First-principles data

| Formula | Space group | Case | Functional | Remark | Surface energy [J/m²] |
|---|---|---|---|---|---|
| TiTa2Nb6 | C2/m | (001) surface, 20.1 Å film | HSE06 hybrid DFT | doubtful: it includes the strain energy of another functional's geometry | 2.7 |